PBEsol on HSE06 geometries gives H in an interstitial position (H$_{i}$) in ZB InP (charge 0, spin 1/2, about C3v symmetry, nucleus: In with 3 P at 2.58 Å, with the most spin) (remark: this charge is never the stable one; the isotropic part lacks core polarization) a ¹¹⁵In isotropic hyperfine constant of 3116 MHz and a b(¹¹⁵In) (A∥ = a + 2b) of 91.1 MHz. r²SCAN on HSE06 geometries predicts that O-site Br (Br$_{O}$) in bixbyite In$_2$O$_3$ (Ia$\bar{3}$) (charge +2, spin 1/2, about C1 symmetry, nucleus: In with 6 O at 2.08 to 2.30 Å, 2.3 Å from the atom with the most spin) (remark: the isotropic part lacks core polarization) has a ¹¹⁵In isotropic hyperfine constant of -213 MHz and a b(¹¹⁵In) (A∥ = a + 2b) of 5.54 MHz.